r²SCAN+SOC run on YFeIrGe2 in I-4m2 finished: Y orbital moment for magnetization along the b axis = -0.001 μB, Y orbital magnetic moment (spin quantization axis along [1 0 −0.16]) = -0.006 μB, Fe orbital magnetic moment (spin quantization axis along [1 0 −0.16]) = 0.072 μB
DFT (r2SCAN) run on MnP-type CoP finished: magnon stiffness = 428 meV Å², exchange stiffness = 2.2 pJ/m